Computed values

DFT-r2SCAN run on TaNb9 in P4/mmm, (101) surface, 12.8 Å film finished: average distance from each atom to its closest neighbor = 2.759 Å, slab thickness between the outermost nuclei = 11.84 Å, separation of the closest pair of atoms = 2.671 Å
DFT-r2SCAN run on In₃GaTe₂Se₂, 2D form finished: average distance from each atom to its closest neighbor = 2.652 Å, vertical distance between the top and bottom atoms = 5.585 Å, a = 4.116 Å, lattice parameter b = 7.125 Å, mean separation ⟨d⟩ between selenium and its 3 closest neighbors = 2.622 Å, mean separation ⟨d⟩ between tellurium and its 3 closest neighbors = 2.802 Å
DFT-r2SCAN run on TiNi₄Cu₃(100) surface in No. 139, thickness t = 5.5 Å finished: average distance from each atom to its closest neighbor = 2.429 Å, slab thickness between the outermost nuclei = 3.815 Å, separation of the closest pair of atoms = 2.382 Å
DFT-r2SCAN run on CrIr₂Pd(112̄0) surface in No. 166, thickness t = 4.0 Å finished: average distance from each atom to its closest neighbor = 2.466 Å, slab thickness between the outermost nuclei = 2.749 Å, separation of the closest pair of atoms = 2.094 Å
DFT-r2SCAN run on FrK2CrO4 in I-42m, (100) surface, 12.7 Å film finished: average distance from each atom to its closest neighbor = 2.087 Å, slab thickness between the outermost nuclei = 11.26 Å, separation of the closest pair of atoms = 1.668 Å
DFT-PBEsol run on KCN in Cc, (010) surface, 6.5 Å film finished: average distance from each atom to its closest neighbor = 1.700 Å, slab thickness between the outermost nuclei = 4.743 Å, separation of the closest pair of atoms = 1.175 Å
DFT-r2SCAN run on Rh₈Sn(110) surface in No. 139, thickness t = 11.5 Å finished: average distance from each atom to its closest neighbor = 2.647 Å, slab thickness between the outermost nuclei = 9.559 Å, separation of the closest pair of atoms = 2.611 Å
DFT-r2SCAN run on V₃SiC(110) surface in No. 63, thickness t = 11.5 Å finished: average distance from each atom to its closest neighbor = 2.064 Å, slab thickness between the outermost nuclei = 10.72 Å, separation of the closest pair of atoms = 1.907 Å
DFT-r2SCAN run on TiMnAl₂(110) surface in No. 123, thickness t = 5.9 Å finished: average distance from each atom to its closest neighbor = 2.717 Å, slab thickness between the outermost nuclei = 4.051 Å, separation of the closest pair of atoms = 2.675 Å
DFT-r2SCAN run on Hf4Sb2AsP in P-3m1, (11-20) surface, 3.8 Å film finished: average distance from each atom to its closest neighbor = 2.640 Å, slab thickness between the outermost nuclei = 3.250 Å, separation of the closest pair of atoms = 2.519 Å
r2SCAN+rVV10 run on Ag₂CrBr₆ in No. 148, 2D form, N = 2 layers finished: average distance from each atom to its closest neighbor = 2.575 Å, vertical distance between the top and bottom atoms = 9.063 Å, average layer spacing d_avg = 6.068 Å
DFT-r2SCAN run on Mg₂LaAu₄Zn(112̄0) surface in No. 166, thickness t = 6.8 Å finished: average distance from each atom to its closest neighbor = 2.749 Å, slab thickness between the outermost nuclei = 4.777 Å, separation of the closest pair of atoms = 2.674 Å